Q: What does optB86b-vdW give for tungsten titanium molybdenum sulfide (W2TiMoS8) (P3m1, #156)?
A: The density of electronic states g(E) within roughly 0.4 eV on either side of the Fermi level is 0.150 states/eV per atom.